First-principles data

β-gallium sesquioxide in C2/m, complex of a H interstitial and an O interstitial, charge +1, on the O site with 3 Ga at 1.84 to 1.94 Å, atom: O with 1 H at 1.02 Å, 3 Ga at 1.95 to 2.11 Å and 1 O at 2.39 Å, 1.0 Å from the defect | r2SCAN ΔSCF (remark: such values missed their lab check) | O 1s binding energy shift with respect to the corresponding site in the pristine bulk: 2.06 eV | O 1s binding energy minus its site-averaged value in the defect-free lattice: 1.83 eV | initial-state term of ΔE_B(O 1s) (defective minus perfect crystal, same site): 1.75 eV | screening contribution to the O 1s binding-energy shift with respect to the corresponding site in the pristine crystal: 0.31 eV
CH3N adsorbed on Mo(111) | rev-vdW-DF2 (remark: this method missed its lab check) | formation energy relative to CH4(g), NH3(g) and H2(g): -0.08 eV
bare W(110), reaction Ru(tmm)(CO)3 → Ru(tmm)(CO)2* + CO* (Ru(tmm)(CO)3 = tricarbonyl(trimethylenemethane)ruthenium), 1.13 nm² cell | optB88-vdW//r2SCAN+rVV10 (remark: r2SCAN+rVV10 missed its lab check on barriers; the adsorbed molecule has a nearly broken bond) | transition-state energy relative to the adsorbed state: 0.39 eV
hydroxylated m-ZrO2(-111) slab carrying 4.5 bridging OH per nm², reaction Ru(tmm)(CO)3 → Ru(tmm)(CO)2* + CO (Ru(tmm)(CO)3 = tricarbonyl(trimethylenemethane)ruthenium) at a full inhibitor layer of (dimethylamino)trimethylsilane (bound by SiMe3(NMe2) + H* → SiC3H9* + C2H7N; 3.0 per nm²), surface cell area 1.33 nm², p = 10 Pa | transition-state theory on HSE06-D3(BJ)//r2SCAN+rVV10 (remark: not checked against measurements; from a constrained structure, not a true saddle; with estimated vibrations) | k_B T² d ln k/dT for the reaction from the adsorbed state at 250 °C: 3.94 eV | log10 of the rate constant from the adsorbed state in s⁻¹ at 250 °C: -25.0 | log10 γ (γ = reaction probability per collision) at 250 °C: -38.8
zincblende indium monoantimonide in F-43m, F at the Sb position, using elemental reference phases for the atomic chemical potentials | rev-vdW-DF2 with HSE06 band edges (remark: an unsure finite-size correction; not checked against measurements) | energy of defect formation with the Fermi level at the gap centre: -2.01 eV | lowest-formation-energy charge state at midgap: 0.00 e
single B-for-Rh substitution 0.8 Å deep in Si-terminated RhSi(011) (MnP prototype), b < a < c setting, B relaxes off-site | RPBE on rescaled rev-vdW-DF2 geometries (remark: the same calculation in rev-vdW-DF2 missed its lab check on pure metals) | reaction energy of B-for-Rh substitution by BH3 gas, with 3/2 H2(g) and solid Rh as by-products: 2.11 eV | seg. energy (ref. like site at depth 3.3 Å, negative favors this site): -0.52 eV
the aqueous cleavage of the Si-N bond of Si(NH2)3-NHSiH3 (a cluster model of silicon nitride) by water (helped by NH4⁺), 3 further explicit waters, etchant at 1 mol/L, associative path | ωB97M-V/SMD//B3LYP-D4 (remark: this method missed its lab check) | relative electronic energy of intermediate 3 (adduct, separated reactants as zero): -88.5 kJ mol⁻¹ | ΔE_el(TS4, H transfer) vs. separated reactants: -42.4 kJ mol⁻¹ | electronic energy change from the separate reactants to the fourth intermediate (adduct): -53.1 kJ mol⁻¹ | electronic energy of the fifth transition state relative to the separated reactants (H transfer): -37.9 kJ/mol | electronic energy of INT5 (adduct) relative to the isolated reactants: -64.0 kJ mol⁻¹ | electronic energy of the sixth transition state relative to the separated reactants (Si-N breaks): -48.1 kJ/mol
Ba-doped tetragonal (P42/nmc) ZrO2 with Ba on 6.25% of cation sites and compensating vacancies on 3.12% of O sites, in-plane lattice fixed to the polar phase's (111) plane at 0% biaxial strain, most stable orientation of this phase, one Zr30Ba2O62 special quasirandom structure | r2SCAN+rVV10 (remark: the tetragonal cell is distorted, and is tetragonal only on average) | cell volume normalized per cation site: 34.26 Å3 | average in-plane stress (positive = tensile, negative = compressive): -0.7 GPa
H/Si(111) at a coverage of one H on every top-layer Si atom, etch step (*Si)SiH3 + H(g) → *Si• + SiH4(g) (H• breaking the last Si-Si back bond), supercell cross-section 1.15 nm² | r2SCAN+rVV10 (remark: this method missed its lab check on barriers; no saddle was found; semilocal DFT tends to lower or remove radicals' barriers) | activation energy relative to the start of the reaction path: 0.00 eV | largest forward energy span between any two states of the reaction profile, including desorption: 0.18 eV
interstitial H in amorphous Ga-Zn oxide (Ga:Zn = 5:1), 174-atom sample no. 3 | HSE06 (relaxed in HSE06) + transition-state theory with r2SCAN prefactors (remark: a learned potential made the glass; the activation energy is too high, to judge by measurements) | E_a of defect diffusion in charge state +1, 100–400 °C: 1.42 eV | log10 of the diffusion pre-exponential factor D_0 in cm²/s, charge state +1, 100 to 400 °C: -0.8
low quartz (silicon(IV) oxide), complex of C at the O position and a H interstitial, charge 0, C1 symmetry, local vibrational mode: the 2nd highest of 2, a bend or wag of H across its bond to C, in a phonon gap | DFT-r2SCAN | mode kinetic energy fraction on the defect H: 0.55 | mode kinetic energy fraction on the defect C: 0.20 | greater of the fractional contributions to the mode kinetic energy from the 2 Si neighbours 1.80 Å away from the C of the defect: 0.10 | fraction of the mode's kinetic energy on a Si atom 1.80 Å from the defect's C atom (smaller fraction of 2 such atoms): 0.10 | angle between the c axis and the displacement of the defect H atom: 56 deg
second transition state (TS2) for breaking the Si-N bond of the Si3N4 model cluster Si(NH2)F2-NHSiH3 with HF in water, 3 further explicit waters, etchant at 1 mol/L, associative path; at this point: Si-O forms | B3LYP-D4/C-PCM | r(Si–N_leaving): 1.713 Å | absolute value of the imaginary frequency: 82 cm^-1 | length of the forming Si–O bond: 2.855 Å | entering group–reaction centre–leaving group angle: 174 deg
an N dangling bond (backed by two Si) with added H near the interface of Si3N4 on Si(001), 0.6 Å into the amorphous Si3N4 from interface 2 | DFT-HSE06 (remark: one site in one model; a lower structure may be missing; not checked against measurements) | binding energy (positive if bound) relative to interstitial H 4.3 Å into the amorphous Si3N4 (Fermi level at the VBM of Si): 1.14 eV | binding energy (positive if bound) relative to interstitial H 4.3 Å into the amorphous Si3N4 (Fermi level at mid-gap of Si): 1.14 eV | binding energy (positive if bound) relative to interstitial H 4.3 Å into the amorphous Si3N4 (Fermi level at the CBM of Si): 0.98 eV
GaMe3 adsorbed on Ge(100)-(2×1), with one OH and one H on each dimer, and every OH on the same side of the row, adsorbed without dissociation, 0.78/nm² | r2SCAN+rVV10 (remark: at best metastable, as a reacted form is lower in r2SCAN+rVV10) | adsorbate net charge from Bader analysis: -0.06 e | vacuum-level change caused by the adsorbate: 0.35 eV
EtOH adsorbed on a free sheet of graphene, adsorbed without dissociation, 0.77/nm² | r2SCAN+rVV10 | adsorbate binding energy E_b (more negative = stronger binding): -0.29 eV
amorphous indium gallium oxide with an atomic In:Ga ratio of 2:1, O atom (of a hydroxyl; neighbours In at 2.10 Å (which has 6 O), In at 2.17 Å (5 O); H at 0.966 Å; 0.97 Å from the defect) at interstitial H (charge -1; as a hydroxyl; nearest metals In at 2.4 Å, In at 2.5 Å, In at 2.6 Å, Ga at 2.8 Å and In at 3.1 Å) | LAK ΔSCF on r2SCAN geometries (remark: a learned potential made the glass; the structure isn't a minimum in HSE06; it may ionize in a larger cell; metals trap two of the electrons, and in HSE06 such forms are almost never as stable as charge +1; without the cell's charged background, about 0.2 eV higher per unit of positive charge) | O 1s core-level binding energy shift relative to the O average in the defect-free film: 0.30 eV
V_O + 2 N (replacing 2 O beside the vacancy) near the a-InGaZnO4/a-SiO2 interface (model no. 2), 0.5 Å into the a-InGaZnO4 from interface 2 | HISS (remark: one site in one model; a metastable level in HSE06; the defect moves or rebonds away from this site; includes a wider rearrangement of the stack; an unsure charge correction; the same calculation in HSE06 missed its lab check) | thermodynamic transition level ε(+3/+2) relative to the valence band maximum of amorphous InGaZnO4: 1.63 eV
Si–Ge bond cleavage in SiH(OH)2-GeH3 (a cluster model of SiGe) by F⁻ in aqueous solution, 3 added explicit waters, c(etchant) = 1 mol/L, along the associative path | LC-ωPBE-D3(BJ)/SMD//B3LYP-D4 (remark: this method missed its lab check) | Gibbs free energy of association of the separated reactants into the reactant complex at 25 °C: 15.7 kJ mol⁻¹ | ΔG‡(TS1) vs. separated reactants (Si–F formation, 25 °C): 49.7 kJ mol⁻¹ | G(first intermediate, adduct) − G(separated reactants) at 25 °C: 37.8 kJ mol⁻¹ | Gibbs energy of the 2nd intermediate with respect to the infinitely separated reactants at 25 °C (bond ruptured, new group attached to the centre): 27.7 kJ mol⁻¹ | ΔG(TS3, H transfer) vs. separated reactants at 25 °C: 32.0 kJ mol⁻¹ | ΔG of the product complex vs. separated reactants (25 °C): -57.9 kJ mol⁻¹
gaseous PCl2(NHtBu), name: (tert-butylamino)dichlorophosphine | binary-encounter-Bethe (BEB) theory on Hartree-Fock orbitals with an ωB97M-V threshold (remark: not checked against measurements) | peak total electron-impact ionisation cross-section: 21.3 Å² | incident electron energy at maximum ionization cross section: 74 eV
the aqueous half-reaction [Co(HO2)(H2O)5]²⁺ + e⁻ ⇌ [Co(HO2)(H2O)5]⁺, ligand, in any protonation state: peroxide | r2SCAN-D4/SMD//B3LYP-D4 with 12 explicit outer waters (remark: the method's mean absolute error on like measurements is 0.30 V; a ligand is largely a radical, so the oxidation state is only formal) | E° vs SHE: 1.11 V
Ta2N (tantalum heminitride) in P-31m, Mn diffusion by exchange with a vacancy, substitutional on the Ta site, paired with V_Ta | optB86b-vdW on r2SCAN geometries | Mn magnetic moment in the lowest-energy configuration: 2.58 μB
Ti-substituted Pca2₁ ZrO2, 3.12% of cation sites, unstressed, disorder represented by a single Zr31TiO64 quasirandom cell | r2SCAN+rVV10 (remark: not checked against measurements) | arithmetic mean of the Voigt and Reuss bulk moduli: 199 GPa | modulus of rigidity (Hill average): 107 GPa
elementary step BHCl* + * → BH* + Cl* on Cu(111) | harmonic transition-state theory on r2SCAN+rVV10//rev-vdW-DF2 (remark: the same calculation in rev-vdW-DF2 missed its lab check on barriers) | log10(k_f/s⁻¹) at 200 °C: 8.2 | log10(k_f/s⁻¹) at 300 °C: 9.0 | log10(k_f/s⁻¹) at 400 °C: 9.6 | log10 of the reverse reaction rate per site in s⁻¹ at unit coverages and 300 °C: 8.0
isolated Se⁰–Pb⁰ atom pair, lowest-energy electronic solution found, vs. two non-interacting atoms | scalar-relativistic r2SCAN (remark: not checked against measurements; lacks spin-orbit coupling, which matters here) | interaction energy at a separation of 1.8 Å: 3.408 eV | interaction energy at a separation of 2 Å: -1.824 eV | interaction energy at a separation of 2.2 Å: -3.884 eV
the gas-phase reaction MoOCl4 + H2O → MoOCl3(OH) + HCl | transition-state theory on ωB97M-V//PBE0-D3(BJ) (remark: not checked against measurements; the barrier from the reactants' complex may be much higher) | log10 of the rate per molecule in s⁻¹ at a co-reactant partial pressure of 100 Pa and 200 °C: -0.3 | log10 of the rate per molecule in s⁻¹ at a co-reactant partial pressure of 100 Pa and 300 °C: 0.2 | log10 of the rate per molecule in s⁻¹ at a co-reactant partial pressure of 100 Pa and 400 °C: 0.6
amorphous In-Ga-Zn oxide (In:Ga:Zn = 4:2:3), Ga atom (bonded to 4 O; 3.37 Å from the defect) at interstitial H (charge +1; as a hydroxyl; nearest metals Zn at 2.5 Å, In at 2.6 Å, Ga at 2.6 Å, In at 3.3 Å and Ga at 3.4 Å) | DFT-r2SCAN (remark: not checked against measurements; a learned potential made the glass; includes a lasting rearrangement of the glass; without the cell's charged background, about 0.2 eV higher per unit of positive charge; with the core hole its sign may differ) | initial-state Ga 1s core-level shift (CLS) from the mean Ga binding energy in the defect-free film: 0.09 eV | Ga 1s BE shift (initial state only, same atom, defective minus pristine): -0.04 eV
zincite (zinc monoxide), vacancy-assisted diffusion of substitutional N on O sites, path: the lowest for long-range travel within one plane, charge +1 | DFT-r2SCAN (remark: a rival form or path lies close; not checked against measurements) | lowest principal component of the activation elastic dipole tensor, transition state minus the orientation average of the ground state (positive if the crystal expands): -4.5 eV | intermediate principal value of the saddle-point elastic dipole tensor relative to the orientation-averaged ground state (positive = expansive): 0.4 eV | max. principal value of the migration dipole tensor, transition state minus orientational average of the ground state (> 0 for expansion): 5.2 eV
amorphous HfO2 surface bearing 6.7 OH groups per nm², reaction O-H* + HfI4 → O-HfI3* + HI at a full inhibitor layer of ethanol (bound by EtOH + OH* → C2H5O* + H2O; 5.9 per nm²), simulation cell cross-section 1.19 nm² | r2SCAN+rVV10 (remark: not checked against measurements; one patch of a glass that a learned potential made; the separated products may be too high) | overall reaction energy, separated reactants to separated products: -0.19 eV
CoSi2 (cobalt disilicide) in Fm-3m, cubic fluorite, compressed along [100] with the remaining strain components free to relax | DFT-r2SCAN | stiffness of the softest long-wavelength acoustic mode at 12% compressive strain: 3.5 GPa
the transition state of the gas-phase ligand exchange NbF5 + SiCl4 → NbClF4 + SiCl3F, singlet path | ωB97X-D3(BJ) | absolute value of the imaginary frequency: 95 cm^-1 | q_Hirshfeld (first reactant fragment): 0.04 e
amorphous Si3N4 with 4.3 NH2 and 4.3 NH per nm², reaction C7H5O2* + H* → C6H6 + CO2* at a full inhibitor layer of benzoic acid (bound by PhCOOH + NH2* → C7H5O2* + NH3; 4.3 per nm²), 1.16 nm² cell | transition-state theory on rev-vdW-DF2//r2SCAN+rVV10 (remark: r2SCAN+rVV10 missed its lab check on layers' densities and losses; its edge-sharing tetrahedra may be unusually reactive; one patch of a glass that a learned potential made; the slab has a lower form; with estimated vibrations) | base-10 logarithm of the forward rate constant in s⁻¹ at 250 °C: -21.2
adsorbed PF2 on Ni/Si-terminated NiSi(111) | rev-vdW-DF2 | closest P(ads)–Si(surf) contact: 2.29 Å | internal F-P bond length of the adsorbate: 1.60 Å